DFT results

According to GGA-PBEsol, the potassium hexabromoiridate(001) surface (space group No. 12) (17.8 Å slab) has a work function φ of 5.74 eV.